Calculated properties

Within r²SCAN+rVV10 with HSE06 band edges, Fd-3m Co3O4(100) on Fm-3m PbS(100) is found to have a valence offset (film less substrate) of -2.03 eV and a conduction offset (film less substrate) of 0.730 eV.
Within r2SCAN, the (210) face of Co-Ni compound CoNi (Pbcm, orthorhombic) is found to have a work function of 4.8 eV.
Within r²SCAN+rVV10, Pm-3m NdCd(111) deposited on P63/mmc Pm(0001) is found to have a work of separation of 1.93 J/m², a shortest distance across of 3.01 Å and a contact potential of 0.298 eV.
Fm-3m SrO(100) deposited on Pnma Sr3GeO(010) was studied in r²SCAN+rVV10, where its shortest distance across equals 2.38 Å and its interface dipole equals -1.00 eV.
Within r²SCAN+rVV10 with HSE06 band edges, the R-3m Bi3Se4(0001)/P4/nmm WO3(001) contact (remark: this method failed a lab check: a barrier's change between two metals on one substrate) is found to have an electron barrier of -0.347 eV and a hole barrier of 2.01 eV.
the P63/mmc Co(10-11)/Pmc21 AlGaN2(010) [wurtzite (10-10)] contact was studied in r²SCAN+rVV10 with HSE06 band edges (remark: this method failed a lab check: a barrier's change between two metals on one substrate), where its electron barrier equals 1.94 eV and its hole barrier equals 2.44 eV.
Within r²SCAN+rVV10, P-6m2 WC(11-20) on P6222 NbSi2(0001) is found to have a work of separation of 4.41 J/m², a shortest distance across of 2.04 Å and a contact potential of 0.552 eV.
Within r²SCAN+rVV10 with HSE06 band edges, the P-3m1 Ag2F(10-10)/P42/mnm SnO2(110) contact, coincidence cell 2 (remark: this method failed a lab check: a barrier's change between two metals on one substrate) is found to have an electron barrier of -0.00111 eV and a hole barrier of 2.85 eV.
Within HSE06 + SOC, the SiSn (Sn content 6.25%)/SiGe (Ge content 6.25%) interface, pseudomorphic on Si(001) is found to have an electron barrier from the first layer into the second of 0.0365 eV, a hole barrier from the first layer into the second of 0.191 eV, a calculated first layer's gap of 0.846 eV and a calculated second layer's gap of 1.07 eV.
Within r²SCAN+rVV10, the 2D heterostructure GaS/SbI3 is found to have a binding energy of 10.5 meV/Å², a spacing of 3.62 Å and an interface dipole of 0.00399 eV.
a P-3m1 CaMg2N2(0001)/R-3m LaSb5O12(10-11) heterostructure was studied in r²SCAN+rVV10 with HSE06 band edges, where its valence offset (film less substrate) equals 2.40 eV and its conduction offset (film less substrate) equals 0.998 eV.
Within PBEsol, hafnium titanium oxide (HfTi3O) (Pm-3m, cubic) is found to have a volume of 15 Å³/atom.
Within r²SCAN+rVV10 with HSE06 band edges, Fm-3m Ar(111) on P31c Si3N4(10-10) is found to have a valence offset (film less substrate) of -5.06 eV and a conduction offset (film less substrate) of -0.791 eV.
Re(0001) on ZnO(10−10) (wurtzite structure) was studied in r²SCAN+rVV10, where its spacing equals 1.41 Å.
Within r²SCAN+rVV10, F-43m ZnS(110) on I4mm BaSrTi2O6(100) [perovskite (110)] is found to have a work of separation of 0.983 J/m², a shortest distance across of 2.02 Å and an interface dipole of 1.83 eV.
a F-43m InSb(110)/I4mm BaSrTi2O6(100) [perovskite (110)] heterostructure was studied in r²SCAN+rVV10 with HSE06 band edges, where its valence offset (film less substrate) equals 3.24 eV and its conduction offset (film less substrate) equals 0.0207 eV.
Within r2SCAN, AlPt on amorphous HfO2 (remark: a learned potential made the glass; this method failed a lab check: effective work function on HfO₂) is found to have an effective work function of 4.12 eV.
P-31c Ti6O(10-10) deposited on P2/c ScNbO4(010) was studied in r²SCAN+rVV10, where its shortest distance across equals 1.97 Å and its interface dipole equals -0.818 eV.
potassium lanthanum oxide (KLaO2) (R-3m, rhombohedral) (partner: Al(001)) was studied in r2SCAN, where its work of adhesion to Al(001) by r2SCAN equals 0.98 J/m².
Within r²SCAN+rVV10 with HSE06 band edges, a P-3m1 La2O3(0001)/P63/mmc InGaO3(10-10) heterostructure, coincidence cell 2 is found to have a valence offset (film less substrate) of 0.122 eV and a conduction offset (film less substrate) of 2.10 eV.
Pnna GeAsSe(001) on Fm-3m CaO(100) was studied in r²SCAN+rVV10, where its work of separation equals 0.346 J/m², its shortest distance across equals 3.01 Å and its interface dipole equals 0.473 eV.
Within r²SCAN+rVV10 with HSE06 band edges, P63/mmc Ru(0001) on Fm-3m NaF(100) (remark: this method failed a lab check: a barrier's change between two metals on one substrate) is found to have an electron barrier of 4.01 eV and a hole barrier of 4.82 eV.
Within r²SCAN+rVV10 with HSE06 band edges, a Fm-3m CdF2(111)/R-3m KLuS2(0001) heterostructure is found to have a valence offset (film less substrate) of -4.78 eV and a conduction offset (film less substrate) of -2.83 eV.
Within r²SCAN+rVV10, P21/m V2O5(001) deposited on P63/mmc MoTe2(0001) is found to have a work of separation of 0.343 J/m², a shortest distance across of 3.16 Å and an interface dipole of 2.42 eV.
Within r²SCAN+rVV10, P6/mmm ZrB2(10-11) deposited on Fm-3m MgO(100) (remark: this method failed a lab check: work of separation) is found to have a work of separation of 1.19 J/m².
Within r²SCAN+rVV10, Fm-3m KI(110) deposited on Fm-3m Cs2PtCl6(110), coincidence cell 2 is found to have a work of separation of 0.337 J/m², a shortest distance across of 3.37 Å and an interface dipole of 0.0860 eV.
an amorphous SiO2/HfO2 stack with an oxide layer whose cations are 75% vanadium and 25% lanthanum was studied in r2SCAN (remark: a learned potential made the glass), where its threshold shift equals -0.343 V, its added thickness equals 3.46 Å and its energy per cation from its crystalline oxide equals -0.419 eV.
Within r2SCAN, NH4Lu2Be2F11 (P63, hexagonal) is found to have a formation energy of -3.0 eV/atom.
Lu on BP(001) was studied in r²SCAN with HSE06 band edges (remark: this method failed a lab check: a barrier's change between two contacts on one III–V crystal; this method failed a lab check: a barrier's change between two nitrides or other such compounds on Si or Ge), where its electron barrier equals 0.650 eV and its hole barrier equals 1.30 eV.
Within r²SCAN+rVV10 with HSE06 band edges, a Fm-3m Li2O(111)/R-3m Al4C3(0001) heterostructure is found to have a valence offset (film less substrate) of -3.82 eV and a conduction offset (film less substrate) of 0.704 eV.
Within r²SCAN with HSE06 band edges, the Al/CdSe(0001) metal-semiconductor junction (remark: this method failed a lab check: a barrier's change between two contacts on one III–V crystal; this method failed a lab check: a barrier's change between two nitrides or other such compounds on Si or Ge) is found to have an electron barrier of -0.377 eV and a hole barrier of 1.79 eV. Experiment gives Al on CdSe a Schottky barrier for electrons of 0.98 eV (evaporated film, capacitance measurements).
Within r²SCAN+rVV10, R-3c GaF3(01-12) deposited on P2/c ScTaO4(010) is found to have a work of separation of 1.26 J/m², a shortest distance across of 1.94 Å and an interface dipole of 2.66 eV.